{"formula": "H_i in the interfacial region of Si4O5N2 on Si(001)", "case": "within amorphous Si4O5N2, 0.5 Å off interface 1, attached to 1 Si in charge state q = +1, to 1 Si in charge state q = -1", "xc": "hybrid DFT (HSE06)", "remark": "one site in one model; the H stays a proton, with its electrons on the stack's own atoms; this method missed its lab check", "isotropic Si-29 hyperfine coupling of the atom with the most spin (charge state 0) [MHz]": -640.7}
{"formula": "nitrogen vacancy near the a-Al2O3/a-Si3N4 interface", "case": "0.2 Å deep in the a-Si3N4 layer measured from interface 2, bonded to 2 Al and 2 Si", "xc": "hybrid DFT (HSE06)", "remark": "one site in one model; this method missed its lab check", "isotropic Si-29 hyperfine coupling of the atom with the most spin (charge state 0) [MHz]": -571.7}
{"formula": "C vacancy with 3 N in place of 3 Si beside it near the interface of SiO2 on the polar faces of 4H-SiC", "case": "Si-face (0001) 4H-SiC under study at interface 1 with SiO2, defect depth 3.8 Å in the 4H-SiC", "xc": "hybrid DFT (HSE06)", "remark": "one site in one model; this method missed its lab check", "isotropic Si-29 hyperfine coupling of the atom with the most spin (charge state 0) [MHz]": -591.3}
{"formula": "an O vacancy with 2 Al in place of Hf and Zr beside it near the interface of orthorhombic Hf0.5Zr0.5O2(100) on amorphous SiO2", "case": "0.3 Å into the orthorhombic Hf0.5Zr0.5O2 from interface 1", "xc": "hybrid DFT (HSE06)", "remark": "one site in one model; this method missed its lab check", "isotropic Si-29 hyperfine coupling of the atom with the most spin (charge state -1) [MHz]": -957.1}
{"formula": "near-interface Si dangling bond backed by three O, SiO2 on Si0.75Ge0.25(001) strained to Si", "case": "distance from interface 2 into the amorphous SiO2: 3.6 Å", "xc": "hybrid DFT (HSE06)", "remark": "one site in one model; this method missed its lab check", "isotropic Si-29 hyperfine coupling of the atom with the most spin (charge state 0) [MHz]": -1169.2}
{"formula": "V_Ge near the interface of a pseudomorphic Si0.75Ge0.25 epilayer on Si(001)", "case": "4.9 Å deep in Si0.75Ge0.25 from interface 1, site coordinated by 1 Ge and 3 Si", "xc": "hybrid DFT (HSE06)", "remark": "one site in one model; this method missed its lab check", "isotropic Si-29 hyperfine coupling of the atom with the most spin (charge state +1) [MHz]": -261.1}
{"formula": "trivalent silicon defect bonded to three Si atoms near the interface of Al2O3/SiO2 on Si(001)", "case": "0.5 Å below the upper SiO2/Si(001) interface (interface 1), in the Si", "xc": "hybrid DFT (HSE06)", "remark": "one site in one model; this method missed its lab check", "isotropic Si-29 hyperfine coupling of the atom with the most spin (charge state 0) [MHz]": -279.8}
{"formula": "a Si dangling bond (backed by two Si and one Ge) near the interface of HfO2/SiO2 on Si0.5Ge0.5(001) strained to Si", "case": "0.6 Å into the Si0.5Ge0.5 from interface 1, the upper (001) face of Si0.5Ge0.5 against SiO2", "xc": "hybrid DFT (HSE06)", "remark": "one site in one model; this method missed its lab check", "isotropic Si-29 hyperfine coupling of the atom with the most spin (charge state 0) [MHz]": -283.2}
{"formula": "Si vacancy near the interface of SiO2 on Si(001) under 1.5% biaxial tension", "case": "7.6 Å into the Si from interface 1, at a site bonded to 4 Si", "xc": "hybrid DFT (HSE06)", "remark": "one site in one model; this method missed its lab check", "isotropic Si-29 hyperfine coupling of the atom with the most spin (charge state -1) [MHz]": -286.9}
{"formula": "a Si dangling bond (backed by two Ge and one Si) near the interface of HfO2/SiO2 on Si0.75Ge0.25(001) strained to Si", "case": "0.6 Å into the Si0.75Ge0.25 from interface 4, the lower (001) face of Si0.75Ge0.25 against SiO2", "xc": "hybrid DFT (HSE06)", "remark": "one site in one model; this method missed its lab check", "isotropic Si-29 hyperfine coupling of the atom with the most spin (charge state 0) [MHz]": -297.1}
{"formula": "defect complex of an oxygen vacancy and an added hydrogen atom near the a-SiO2/a-InGaZnO4 heterointerface (model 2)", "case": "distance from interface 2 into the amorphous SiO2: 5.7 Å", "xc": "hybrid DFT (HSE06)", "remark": "one site in one model; this method missed its lab check", "isotropic Si-29 hyperfine coupling of the atom with the most spin (charge state 0) [MHz]": -1081.7}
{"formula": "N vacancy near the interface of SiO2 on Si3N4", "case": "distance to interface 2 = 6.2 Å, in a-Si3N4, Si coordination number 3", "xc": "hybrid DFT (HSE06)", "remark": "one site in one model; this method missed its lab check", "isotropic Si-29 hyperfine coupling of the atom with the most spin (charge state 0) [MHz]": -1067.1}
{"formula": "interstitial H near the interface of HfO2 on Si(001)", "case": "7.9 Å into the Si from interface 2, the lower (001) face of Si against HfO2, bonded to 2 Si at charge +1, bonded to 1 Si at charge -1", "xc": "hybrid DFT (HSE06)", "remark": "one site in one model; this method missed its lab check", "isotropic Si-29 hyperfine coupling of the atom with the most spin (charge state 0) [MHz]": -127.0}
{"formula": "H_i in the interfacial region of Si3N4 on Si(001)", "case": "8.5 Å from interface 1 into the Si, q = +1: bonded to 2 Si, q = -1: bonded to 1 Si", "xc": "hybrid DFT (HSE06)", "remark": "one site in one model; this method missed its lab check", "isotropic Si-29 hyperfine coupling of the atom with the most spin (charge state 0) [MHz]": -110.0}
{"formula": "vacant O site with H introduced at the defect near the boundary between Al2O3 and (001)-oriented Si", "case": "0.2 Å into the amorphous Al2O3 from interface 1, the upper (001) face of Si against Al2O3", "xc": "hybrid DFT (HSE06)", "remark": "one site in one model; this method missed its lab check", "isotropic Si-29 hyperfine coupling of the atom with the most spin (charge state 0) [MHz]": -372.0}
{"formula": "a Si vacancy near the interface of pseudomorphic Si0.5Ge0.5 on Si(001)", "case": "3.4 Å into the Si from interface 1, at a site bonded to 4 Si", "xc": "hybrid DFT (HSE06)", "remark": "one site in one model; the defect moves or rebonds away from this site; this method missed its lab check", "isotropic Si-29 hyperfine coupling of the atom with the most spin (charge state -1) [MHz]": -306.8}
{"formula": "O vacancy near the interface of HfO2/SiO2 on Si(001)", "case": "2.1 Å into the amorphous SiO2 from interface 2, the first interface of SiO2 with HfO2, at a site bonded to 2 Si", "xc": "hybrid DFT (HSE06)", "remark": "one site in one model; this method missed its lab check", "isotropic Si-29 hyperfine coupling of the atom with the most spin (charge state +1) [MHz]": -1047.3}
{"formula": "a Si dangling bond (backed by three N) near the interface of Si3N4 on the polar faces of GaN", "case": "5.1 Å into the amorphous Si3N4 from interface 2, the N face, (000-1), of GaN against Si3N4", "xc": "hybrid DFT (HSE06)", "remark": "one site in one model; this method missed its lab check", "isotropic Si-29 hyperfine coupling of the atom with the most spin (charge state 0) [MHz]": -834.5}